Crystal; Space group; System; Theory; Maximum atomic moment m_max within r²SCAN+U+V [μ_B]
epsilon-FeO(OH); Pmn21; element: Fe; r2SCAN+U+V (U and V by linear response); 3.94
orthorhombic RbFeF3; Cmmm; element: Fe; r2SCAN+U+V (U and V by linear response); 3.50